formula, case, functional, remark, "ρab (phonon-limited, 300 K) [micro-ohm cm]", c-axis electron-phonon resistivity at 300 K [micro-ohm cm], electron-phonon coupling constant λ, average distance an electron travels between collisions at 300 K [nm], measured
face-centered cubic gold, uniaxial [001] strain of -1.5%, r2SCAN meta-GGA, "doubtful: the k-mesh, or the interpolation on it, may be too coarse", 2.896, 2.865, 0.211, 30.62, "unstrained Au (Fm-3m): resistivity 2.2 μΩ cm (bulk value), electron–phonon coupling constant 0.13 (femtosecond pump-probe reflectivity); unstrained Au (fcc, Fm-3m): resistivity 2.35 μΩ cm (293 K)"